{"compound": "InGaZnO4 in the amorphous phase", "system": "In atom (bonded to 6 O; 2.54 Å from the defect) at interstitial H (charge -1; as a hydroxyl; nearest metals Zn at 2.1 Å, Ga at 2.4 Å, In at 2.5 Å, Zn at 2.6 Å and Zn at 2.7 Å)", "method": "LAK on r2SCAN geometries", "remark": "such values missed their lab check, which had only other elements; a learned potential made the glass; metals trap two of the electrons, and in HSE06 such forms are almost never as stable as charge +1; includes a lasting rearrangement of the glass", "¹¹⁵In NMR quadrupolar coupling parameter C_Q [MHz]": -259}
{"compound": "amorphous In-Ga-Zn oxide (In:Ga:Zn = 2:1:1)", "system": "In atom (with a share of the trapped electrons; neighbours O at 2.09, 2.12, 2.19 and 2.53 Å; nearest metal In at 2.93 Å; 4.32 Å from the defect) at interstitial H (charge -1; as a hydroxyl; nearest metals Ga at 2.5 Å, Ga at 2.6 Å, In at 2.7 Å, In at 2.7 Å and In at 2.8 Å)", "method": "LAK on r2SCAN geometries", "remark": "such values missed their lab check, which had only other elements; a learned potential made the glass; metals trap two of the electrons, and in HSE06 such forms are almost never as stable as charge +1; includes a lasting rearrangement of the glass", "¹¹⁵In NMR quadrupolar coupling parameter C_Q [MHz]": -238, "asymmetry parameter of the nuclear quadrupole interaction": 0.60}
{"compound": "amorphous oxide with a metal composition of In:Ga:Zn = 1:3:2", "system": "In atom (bonded to 6 O; 3.61 Å from the defect) at an O vacancy holding two H (charge +2; as one H on metal and a hydroxyl; the missing O was bonded to 2 In, 1 Ga and 1 Zn; nearest metals Ga at 1.7 Å, In at 2.2 Å, Zn at 2.6 Å, In at 2.7 Å and Ga at 3.7 Å)", "method": "LAK on r2SCAN geometries", "remark": "such values missed their lab check, which had only other elements; a learned potential made the glass", "¹¹⁵In NMR quadrupolar coupling parameter C_Q [MHz]": 227}
{"compound": "indium gallium oxide (amorphous, 3 In per 1 Ga)", "system": "In atom (bonded to 5 O; to 6 O without the defect; 2.51 Å from the defect) at an O vacancy (charge +2; the missing O was bonded to 2 In and 2 Ga; nearest metals In at 2.2 Å, Ga at 2.4 Å, In at 2.5 Å, Ga at 2.6 Å and Ga at 3.4 Å)", "method": "HSE06 on r2SCAN geometries", "remark": "such values missed their lab check, which had only other elements; a learned potential made the glass; includes a lasting rearrangement of the glass", "¹¹⁵In NMR quadrupolar coupling parameter C_Q [MHz]": 317}
{"compound": "indium zinc oxide (amorphous, 1 In per 1 Zn)", "system": "In atom (bonded to 6 O at 2.12 to 2.33 Å), defect-free, quenched sample 1", "method": "r2SCAN with semicore states", "remark": "such values missed their lab check, which had only other elements; a learned potential made the glass", "¹¹⁵In NMR quadrupolar coupling parameter C_Q [MHz]": 216}
{"compound": "amorphous In-Ga oxide (In:Ga = 1:1)", "system": "In atom (bonded to 6 O at 2.10 to 2.48 Å), defect-free, quenched sample 3", "method": "LAK on r2SCAN geometries", "remark": "such values missed their lab check, which had only other elements; a learned potential made the glass; the sign means little, as η is near 1", "¹¹⁵In NMR quadrupolar coupling parameter C_Q [MHz]": -180}
{"compound": "amorphous oxide with a metal composition of In:Ga:Zn = 4:1:1", "system": "In atom (bonded to 6 O; 2.91 Å from the defect) at interstitial H (charge -1; as a hydroxyl; nearest metals In at 2.4 Å, Zn at 2.5 Å, In at 2.5 Å, In at 2.8 Å and In at 2.9 Å)", "method": "HSE06 on r2SCAN geometries", "remark": "such values missed their lab check, which had only other elements; a learned potential made the glass; metals trap two of the electrons, and in HSE06 such forms are almost never as stable as charge +1; includes a lasting rearrangement of the glass", "¹¹⁵In NMR quadrupolar coupling parameter C_Q [MHz]": 162}
{"compound": "amorphous oxide with a metal composition of In:Ga:Zn = 5:1:6", "system": "In atom (bonded to 6 O at 2.10 to 2.25 Å), defect-free, quenched sample 1", "method": "r2SCAN", "remark": "such values missed their lab check, which had only other elements; a learned potential made the glass", "¹¹⁵In NMR quadrupolar coupling parameter C_Q [MHz]": 87, "asymmetry parameter of the nuclear quadrupole interaction": 0.89}
{"compound": "amorphous oxide with a metal composition of In:Ga:Zn = 3:1:2", "system": "In atom (with a share of the trapped electrons; neighbours O at 2.10, 2.19, 2.22 and 2.34 Å; nearest metal In at 2.81 Å; 3.29 Å from the defect) at interstitial H (charge -1; as a hydroxyl; nearest metals In at 2.6 Å, In at 2.7 Å, In at 3.0 Å, In at 3.0 Å and In at 3.1 Å)", "method": "r2SCAN", "remark": "such values missed their lab check, which had only other elements; a learned potential made the glass; the structure isn't a minimum in HSE06; it may ionize in a larger cell; metals trap two of the electrons, and in HSE06 such forms are almost never as stable as charge +1; includes a lasting rearrangement of the glass", "¹¹⁵In NMR quadrupolar coupling parameter C_Q [MHz]": -227, "asymmetry parameter of the nuclear quadrupole interaction": 0.22}
{"compound": "In2O3 in the amorphous phase", "system": "In atom (bonded to 6 O; 2.85 Å from the defect) at interstitial H (charge -1; as a hydroxyl; nearest metals In at 2.3 Å, In at 2.6 Å, In at 2.7 Å, In at 2.8 Å and In at 3.0 Å)", "method": "r2SCAN", "remark": "such values missed their lab check, which had only other elements; a learned potential made the glass; it may ionize in a larger cell; metals trap two of the electrons, and in HSE06 such forms are almost never as stable as charge +1; includes a lasting rearrangement of the glass", "¹¹⁵In NMR quadrupolar coupling parameter C_Q [MHz]": 325, "asymmetry parameter of the nuclear quadrupole interaction": 0.34}
{"compound": "amorphous In-Ga-Zn oxide (In:Ga:Zn = 3:1:1)", "system": "In atom (bonded to 5 O; 2.92 Å from the defect) at an O vacancy holding two H (charge +2; as one H on metal and a hydroxyl; the missing O was bonded to 1 In and 3 Zn; nearest metals In at 2.0 Å, Zn at 2.1 Å, Zn at 2.3 Å, Zn at 2.8 Å and Zn at 3.1 Å)", "method": "HSE06 on r2SCAN geometries", "remark": "such values missed their lab check, which had only other elements; a learned potential made the glass", "¹¹⁵In NMR quadrupolar coupling parameter C_Q [MHz]": 246}
{"compound": "indium gallium oxide (amorphous, 2 In per 1 Ga)", "system": "In atom (bonded to 5 O; to 4 O without the defect; 3.97 Å from the defect) at an O vacancy holding one H (charge +1; as H on metal; the missing O was bonded to 1 In and 2 Ga; nearest metals Ga at 2.1 Å, Ga at 2.5 Å, In at 3.1 Å, Ga at 3.2 Å and Ga at 3.6 Å)", "method": "LAK on r2SCAN geometries", "remark": "such values missed their lab check, which had only other elements; a learned potential made the glass", "¹¹⁵In NMR quadrupolar coupling parameter C_Q [MHz]": -338}
{"compound": "amorphous oxide with a metal composition of In:Ga:Zn = 10:1:1", "system": "In atom (bonded to 6 O; 3.66 Å from the defect) at interstitial H (charge -1; as a hydroxyl; nearest metals In at 2.5 Å, In at 2.6 Å, In at 2.8 Å, In at 2.8 Å and Zn at 3.4 Å)", "method": "LAK on r2SCAN geometries", "remark": "such values missed their lab check, which had only other elements; a learned potential made the glass; it may ionize in a larger cell; metals trap two of the electrons, and in HSE06 such forms are almost never as stable as charge +1; the sign means little, as η is near 1", "¹¹⁵In NMR quadrupolar coupling parameter C_Q [MHz]": -200}
{"compound": "amorphous oxide with a metal composition of In:Ga:Zn = 2:1:3", "system": "In atom (bonded to 5 O; 3.93 Å from the defect) at an O vacancy holding two H (charge 0; as two H on metals; the missing O was bonded to 1 In, 1 Ga and 2 Zn; nearest metals Ga at 1.9 Å, Zn at 2.1 Å, Zn at 2.1 Å, In at 2.4 Å and Zn at 3.3 Å)", "method": "r2SCAN", "remark": "such values missed their lab check, which had only other elements; a learned potential made the glass", "¹¹⁵In NMR quadrupolar coupling parameter C_Q [MHz]": -303, "asymmetry parameter of the nuclear quadrupole interaction": 0.48}
{"compound": "amorphous oxide with a metal composition of In:Ga:Zn = 2:1:2", "system": "In atom (bonded to 5 O; 3.86 Å from the defect) at interstitial H (charge +1; as a hydroxyl; nearest metals In at 2.6 Å, Zn at 2.7 Å, In at 2.7 Å, In at 2.7 Å and In at 2.8 Å)", "method": "r2SCAN", "remark": "such values missed their lab check, which had only other elements; a learned potential made the glass", "¹¹⁵In NMR quadrupolar coupling parameter C_Q [MHz]": 164, "asymmetry parameter of the nuclear quadrupole interaction": 0.39}
{"compound": "amorphous oxide with a metal composition of In:Ga:Zn = 5:1:3", "system": "In atom (bonded to 6 O; to 5 O without the defect; 3.36 Å from the defect) at an O vacancy holding two H (charge 0; as two H on metals; the missing O was bonded to 3 In and 1 Ga; nearest metals Ga at 1.9 Å, In at 2.3 Å, In at 2.3 Å, In at 2.4 Å and In at 3.5 Å)", "method": "LAK on r2SCAN geometries", "remark": "such values missed their lab check, which had only other elements; a learned potential made the glass; the sign means little, as η is near 1", "¹¹⁵In NMR quadrupolar coupling parameter C_Q [MHz]": 252}